Computed values

Q: What does r2SCAN meta-GGA give for ordered BaSn0.5Ge0.5 (No. 38) (+1.5% isotropic strain within the (001) plane) (remark: without LO-TO splitting)?
A: The ω_max(Γ) is 158 cm-1.